TM gives W substituting for V in VCr2AlB4 [Pmmm] (1 in 4) (remark: doubtful: it includes the strain energy of another functional's geometry) a substitutional energy of 1.45 eV. r²SCAN predicts that the (110) face of intermetallic Mg₄AgGa₅ [#123] (film thickness 8.5 Å) has a N(E) within ~0.2 eV of E_F of 0.367 states/eV per atom. r²SCAN predicts that intermetallic Sc₂Au₃In [#164] has a V/N of 19.3 Å³/atom. HSE06 predicts that the (100) face of ordered Mg₀.₄Zn₀.₆Se [#119] (film thickness 4.1 Å) has an electron affinity of 3.11 eV. HSE06 gives the (100) face of ordered In₀.₈Ga₀.₂N [#44] (film thickness 5.2 Å) a mean NN distance of 2.006 Å, a height difference between the highest and lowest nuclei in the film of 3.617 Å and a min. internuclear distance of 1.845 Å. r²SCAN predicts that Ru incorporated on the Os sublattice (RuOs) in CsRb₂OsO₄ (cesium rubidium osmium oxide) [#119] (1 out of 4) (remark: doubtful: the cell's symmetry or starting geometry may have kept it from a lower structure) has a substitutional energy of 0.88 eV. PBEsol gives the (100) face of intermetallic TiFe₂Co₅ [#139] (film thickness 7.7 Å) (remark: doubtful) a vacuum work function of 4.77 eV. r²SCAN predicts that Sc₅Sb₄Se [#87] has a unit-cell parameter a of 9.176 Å, a c-axis lattice parameter of 5.828 Å, a ρ of 5.351 g/cm3, a mean NN distance of 2.868 Å and an avg. distance from Sb to its 6 NNs of 2.918 Å. mBEEF gives Cd incorporated on the In sublattice (CdIn) (site 8 of 8) in ordered InAs₀.₆₂₅Sb₀.₃₇₅ [#6] (1 out of 16) (remark: doubtful: it includes the strain energy of another functional's geometry) a substitutional energy of 0.69 eV. r²SCAN predicts that Cd incorporated on the Mg sublattice (CdMg) (4-fold site) in Mg₉Si₅ (magnesium silicide) [#176] (1 out of 18) has a unit-cell parameter a of 7.138 Å, a c-axis lattice parameter of 12.30 Å, a ⟨d_NN⟩ (dopant site, 4-fold coordination) of 2.756 Å and a ΔV_atom/V_atom of 0.060 %. r²SCAN gives NdAlGe₂ (neodymium aluminum germanide) [#164] a V/N of 22.2 Å³/atom. r²SCAN gives a neutral Al vacancy (4-fold site) in InAl2B3N6 [Cm] (36-atom cell, from the pure elements) a formation enthalpy of 7.67 eV.